Crystal  Symmetry  Functional  Computed LAK band gap [eV]
KLiGa$_2$Sb$_2$  P3m1, trigonal  LAK  0.61